Calculations on C$_{20}$H$_{6}$F$_{8}$N$_{6}$O$_{6}$ in P$\bar{1}$, No. 2 with r2SCAN+rVV10 yield a single-crystal elastic constant C45 of -1.5 GPa, a single-crystal elastic constant C46 of -1.6 GPa and a single-crystal elastic constant C56 of 0.6 GPa. Calculations on Ca$_{6}$Ag$_{5}$Sb in Immm, No. 71 with DFT (r2SCAN) yield a single-crystal elastic constant C11 of 73.7 GPa, a single-crystal elastic constant C12 of 31.4 GPa, a single-crystal elastic constant C13 of 23.8 GPa, a single-crystal elastic constant C22 of 69.0 GPa, a single-crystal elastic constant C23 of 25.6 GPa and a single-crystal elastic constant C33 of 69.4 GPa. Calculations on Sr4AlSb4 in P42/nmc with r2SCAN+rVV10 yield a single-crystal elastic constant C11 of 58.7 GPa, a single-crystal elastic constant C12 of 37.6 GPa, a single-crystal elastic constant C13 of 19.9 GPa, a single-crystal elastic constant C33 of 69.1 GPa, a single-crystal elastic constant C44 of 13.4 GPa and a single-crystal elastic constant C66 of 30.6 GPa. With r2SCAN+rVV10, we obtain for C$_{12}$H$_{8}$Ag$_{2}$FeN$_{8}$ in C2/c, No. 15 a single-crystal elastic constant C44 of 13.4 GPa, a single-crystal elastic constant C55 of 34.5 GPa, a single-crystal elastic constant C66 of 8.1 GPa, a single-crystal elastic constant C15 of -26.6 GPa, a single-crystal elastic constant C25 of 8.6 GPa and a single-crystal elastic constant C35 of -8.9 GPa. Calculations on Rh$_{4}$Ga$_{3}$Ge in P4/mmm, No. 123 with DFT (r2SCAN) yield a single-crystal elastic constant C11 of 261 GPa, a single-crystal elastic constant C12 of 169 GPa, a single-crystal elastic constant C13 of 181 GPa, a single-crystal elastic constant C33 of 249 GPa, a single-crystal elastic constant C44 of 51.3 GPa and a single-crystal elastic constant C66 of 121 GPa. With r2SCAN+U, we obtain for FeGaSbO6 in C2/c a single-crystal elastic constant C46 of 4.4 GPa. With DFT (r2SCAN), we obtain for Ni$_{3}$PtSi$_{4}$ in Pm, No. 6 a single-crystal elastic constant C44 of 109 GPa, a single-crystal elastic constant C55 of 132 GPa, a single-crystal elastic constant C66 of 116 GPa, a single-crystal elastic constant C15 of -4.8 GPa, a single-crystal elastic constant C25 of -3.0 GPa and a single-crystal elastic constant C35 of -2.6 GPa. Calculations on Sr$_{2}$LaTaN$_{4}$ in Pmn2$_{1}$, No. 31 with DFT (r2SCAN) yield a single-crystal elastic constant C11 of 125 GPa, a single-crystal elastic constant C12 of 87.5 GPa, a single-crystal elastic constant C13 of 66.6 GPa, a single-crystal elastic constant C22 of 138 GPa, a single-crystal elastic constant C23 of 77.7 GPa and a single-crystal elastic constant C33 of 84.7 GPa. Calculations on CaZnSi2O6 in C2/c with DFT (r2SCAN) yield a single-crystal elastic constant C11 of 109 GPa, a single-crystal elastic constant C12 of 65.3 GPa, a single-crystal elastic constant C13 of 46.4 GPa, a single-crystal elastic constant C22 of 135 GPa, a single-crystal elastic constant C23 of 79.8 GPa and a single-crystal elastic constant C33 of 284 GPa. Calculations on AgBi2F12 in P-1 with r2SCAN+rVV10 yield a single-crystal elastic constant C45 of 0.7 GPa, a single-crystal elastic constant C46 of -2.3 GPa and a single-crystal elastic constant C56 of -1.7 GPa. Calculations on CoAuS2 in P2/c with DFT (r2SCAN) yield a single-crystal elastic constant C11 of 280 GPa, a single-crystal elastic constant C12 of 85.0 GPa, a single-crystal elastic constant C13 of 74.1 GPa, a single-crystal elastic constant C22 of 170 GPa, a single-crystal elastic constant C23 of 59.4 GPa and a single-crystal elastic constant C33 of 192 GPa. Calculations on ordered Mg$_{0.125}$Zn$_{0.875}$Se in F$\bar{4}$3m, No. 216 with DFT (r2SCAN) yield a single-crystal elastic constant C11 of 85.6 GPa, a single-crystal elastic constant C12 of 51.4 GPa and a single-crystal elastic constant C44 of 38.2 GPa. With DFT (r2SCAN), we obtain for Ca$_{4}$GeP$_{4}$ in P4$_{2}$/nmc, No. 137 a single-crystal elastic constant C11 of 110 GPa, a single-crystal elastic constant C12 of 35.7 GPa, a single-crystal elastic constant C13 of 38.4 GPa, a single-crystal elastic constant C33 of 80.4 GPa, a single-crystal elastic constant C44 of 33.4 GPa and a single-crystal elastic constant C66 of 43.5 GPa. With r2SCAN+rVV10, we obtain for Ga$_{2}$GeBi in I$\bar{4}$2d, No. 122 a single-crystal elastic constant C11 of 58.7 GPa, a single-crystal elastic constant C12 of 50.0 GPa, a single-crystal elastic constant C13 of 50.0 GPa, a single-crystal elastic constant C33 of 59.8 GPa, a single-crystal elastic constant C44 of 15.1 GPa and a single-crystal elastic constant C66 of 16.1 GPa. With DFT (r2SCAN), we obtain for Sc$_{6}$As$_{3}$PS$_{2}$ in C2/m, No. 12 a single-crystal elastic constant C11 of 211 GPa, a single-crystal elastic constant C12 of 38.5 GPa, a single-crystal elastic constant C13 of 40.2 GPa, a single-crystal elastic constant C22 of 183 GPa, a single-crystal elastic constant C23 of 71.1 GPa and a single-crystal elastic constant C33 of 179 GPa. Calculations on Cu$_{2}$HgGeTeSe$_{3}$ in Cm, No. 8 with r2SCAN+rVV10 yield a single-crystal elastic constant C46 of -0.8 GPa.